Calculated properties

Ru₂Co₃Si₅ (110) surface (P4/mmm, No. 123), 8.1-Å-thick slab by r2SCAN → average DOS within approximately ±0.2 eV of the Fermi level 0.456 states/eV per atom